DFT results

Within HSE06, a neutral Cd antisite on the Te site (site 3 of 3) in trigonal ordered Cd0.25Zn0.75S0.625Te0.375 [P3m1] (48-site supercell) is found to have a mean outward shift of the defect site's first shell of neighbours of 0.023 Å and a largest shift of a host atom of 0.247 Å.

A neutral vacant Se site (site 1 of 5) in monoclinic NbW3Se5Te3 [Cm] (24-site supercell) was studied in r2SCAN+rVV10, where its mean outward shift of the defect site's first shell of neighbours equals -0.148 Å and its largest shift of a host atom equals 0.224 Å.